V5W11 in P4/mmm, tetragonal, neutral vacant W site (site 3 of 4), supercell size: 32 atoms by HSE06 → DOS near E_F (about ±0.4 eV) 0.518 states/eV per atom
L21 GdPd2In by r2SCAN → DOS near E_F (about ±0.2 eV) 0.517 states/eV per atom, mean Fermi speed 6.581 10⁵ m/s, electron spin polarization in an energy window around E_F -0.52 %, largest atomic spin magnetic moment 6.837 μB